When a Zn atom (bonded to 4 O; 3.80 Å from the defect) at interstitial H (charge +1; as a hydroxyl; nearest metals In at 2.6 Å, In at 2.7 Å, Ga at 3.0 Å, Ga at 3.1 Å and Zn at 3.1 Å) in amorphous InGaZnO4 of low density (5.24 g/cm³) is calculated with r2SCAN meta-GGA (remark: such values missed their lab check; a learned potential made the glass), the C_Q (e²qQ/h) of ⁶⁷Zn is 16.6 MHz and the quadrupole asymmetry parameter η is 0.46.